Calculated properties

ScTiNi2Si2 [P21/m] by r2SCAN meta-GGA => density 5.33 g/cm³, energy above competing phases 39 meV/atom, cohesive energy 5.41 eV/atom, states at Fermi level 0.78 per eV per atom
MoPt2-type WPt<sub>2</sub> by DFT (PBEsol) => density 21.23 g/cm³, states at Fermi level 0.56 per eV per atom
Y<sub>2</sub>Mg<sub>3</sub>Pd [P4/mmm] by DFT (PBEsol) => density 4.19 g/cm³, states at Fermi level 0.56 per eV per atom
Li2NiH2 [I4/mmm] by r2SCAN meta-GGA => density 2.93 g/cm³, energy above competing phases 98 meV/atom, cohesive energy 2.77 eV/atom, states at Fermi level 0.11 per eV per atom
RbGeH<sub>3</sub> [R3m] by r2SCAN meta-GGA => density 2.54 g/cm³, energy above competing phases 24 meV/atom, cohesive energy 2.50 eV/atom
LuPd<sub>2</sub>Zn [Fm-3m] by r2SCAN meta-GGA => density 11.10 g/cm³, energy above competing phases 49 meV/atom, cohesive energy 4.27 eV/atom, states at Fermi level 0.50 per eV per atom
Y<sub>2</sub>Pb<sub>5</sub>Sn [Pmmm] by r2SCAN meta-GGA => density 9.73 g/cm³, energy above competing phases 34 meV/atom, cohesive energy 3.57 eV/atom, states at Fermi level 0.56 per eV per atom
ThB<sub>2</sub> [P6/mmm] by DFT (PBEsol) => density 10.66 g/cm³, states at Fermi level 0.30 per eV per atom
KBiF6 [R-3] by r2SCAN meta-GGA => density 4.85 g/cm³, cohesive energy 3.44 eV/atom
LiTl<sub>2</sub>Bi [Fm-3m] by r2SCAN meta-GGA => density 8.98 g/cm³, energy above competing phases 112 meV/atom, cohesive energy 2.13 eV/atom, states at Fermi level 0.08 per eV per atom
orthorhombic KAlO<sub>2</sub> by r2SCAN meta-GGA => density 2.86 g/cm³, energy above competing phases -150 meV/atom, cohesive energy 5.34 eV/atom
ZnSnPo2 [P3m1] by r²SCAN+rVV10 => density 7.44 g/cm³, energy above competing phases 58 meV/atom, cohesive energy 2.66 eV/atom
NaBiMgO<sub>4</sub> [Imma] by r2SCAN meta-GGA => density 5.66 g/cm³, energy above competing phases 33 meV/atom, cohesive energy 4.08 eV/atom
Au<sub>2</sub>Al<sub>6</sub>Si [P-62m] by DFT (PBEsol) => density 6.47 g/cm³, states at Fermi level 0.33 per eV per atom
ScMgAu3 [I4mm] by r2SCAN meta-GGA => density 12.05 g/cm³, energy above competing phases 81 meV/atom, cohesive energy 3.89 eV/atom, states at Fermi level 0.39 per eV per atom
CaGa<sub>7</sub> [Fm-3m] by DFT (PBEsol) => density 5.88 g/cm³, states at Fermi level 0.40 per eV per atom